{"compound": "CdSn5O6", "space_group": "Pm", "method": "rVV10", "remark": "doubtful", "conduction-band effective mass [m0]": 0.68}
{"compound": "HfZrSi4N8", "space_group": "Pm", "method": "GGA-PBEsol", "conduction-band effective mass [m0]": 0.75}
{"compound": "LiOH", "space_group": "P4/nmm", "system": "+1% (001) biaxial strain", "method": "r²SCAN", "conduction-band effective mass [m0]": 0.66}
{"compound": "CdSb2", "space_group": "Pna2_1", "method": "AM05", "conduction-band effective mass [m0]": 0.11}